Simulation summary

optB86b-vdW gives the (110) surface of LiAsSe2 in C2/m, No. 12 (film 5.4 angstroms in thickness) an E_vac − E_CBM of 4.82 eV.

hybrid DFT (HSE06) predicts that the (11-20) surface of 2H-Ge (10.0 Å thick hydrogen-passivated film) has an E_vac − E_CBM of 3.15 eV.